Computed values

compound & system & theory & remark & harmonic average of the effective mass of holes over crystal directions [m_0] \\
\hline
trigonal K2GeF6 & -0.75% [0001] uniaxial strain & DFT-r2SCAN & doubtful & 6.330 \\